## NbAgTl$_{2}$S$_{4}$ [Fddd]
r2SCAN+rVV10 results
magnetic moment: 0.00 μ_B/atom

## Be$_{15}$Ni$_{8}$Hf$_{6}$ [Fm$\bar{3}$m]
PBEsol results
computed bandgap: 0.00 eV

## LuAlO3 [P63cm]
r²SCAN results
enthalpy of formation: -3.56 eV per atom

## Mo$_{3}$La$_{2}$O$_{12}$ [C2/c]
PBEsol, at the ground state's structure results
estimated energy of the trivalent cerium 5d state below the bottom of the conduction band: 0.16 eV

## dolomite-type MgSnB$_{2}$O$_{6}$, (10$\bar{1}$4) face
r²SCAN results
ionization energy: 7.14 eV

## TiZr$_{2}$N$_{2}$ [Immm]
r²SCAN results
atomic volume: 13.4 Å³ per atom

## PtTm$_{4}$Ge$_{3}$ [Pmm2], (1 1 2) face
r²SCAN results
surface energy γ: 1.24 J m-2

## Fe$_{2}$MgY$_{6}$ [Immm], (1 0 0) face
r²SCAN results
surface energy γ: 1.06 J m-2

## Hg$_{4}$NaRb [P6/mmm]
r2SCAN+rVV10 results
atomic volume: 28.9 Å³ per atom

## NbRuO$_{4}$ [C2/m]
r²SCAN results
remark: the magnetic order is undecided
magnetic moment: 0.00 μ_B/atom

## tetragonal InTlSe$_{2}$ [I4/mcm]
r²SCAN results
ε$_{∞}$ (r2SCAN): 7.95

## AlZn$_{3}$Zr$_{2}$ [R$\bar{3}$m], (21$\bar{3}$1) face
r²SCAN results
surface energy γ: 1.86 J m-2

## CsThSe2 [P63/mmc], (10-12) surface
r2SCAN+rVV10 results
vacuum work function: 2.48 eV

## alpha′-Eu$_{2}$SiO$_{4}$
r²SCAN results
magnetic moment: 2.00 μ_B/atom
experimental value: saturation moment per atom 1.86 μB (orthorhombic, single crystal, 0 K)

## TlCu2O2 [Imma], (110) surface
r²SCAN results
adsorption energy E$_{ads}$ of Cl at the r2SCAN level: -0.59 eV

## K2LiGaAs2 [Ibam]
G₀W₀@r2SCAN (with r2SCAN's spin-orbit coupling added) results
computed lowest direct G₀W₀ quasiparticle gap including SOC: 2.24 eV
computed minimum direct gap minus fundamental gap from G0W0 with spin-orbit coupling: 0.01 eV